| Formula | Theory | Remark | Result |
|---|---|---|---|
| interstitial F in a-InGaZnO4 at a reduced density of 5.24 g/cm³ | HSE | a learned potential made the glass; not checked against measurements; a lower hop is often missed; one hop doesn't show how mobile it is | spread (standard deviation) across sites of the lowest one-hop diffusion barrier of F, charge -1 0.49 eV |
| amorphous indium gallium zinc oxide (In:Ga:Zn = 1:2:1 in atomic ratio) with interstitial chlorine | HSE | a learned potential made the glass; not checked against measurements; a lower hop is often missed; one hop doesn't show how mobile it is | spread (standard deviation) across sites of the lowest one-hop diffusion barrier of Cl, charge -1 0.94 eV |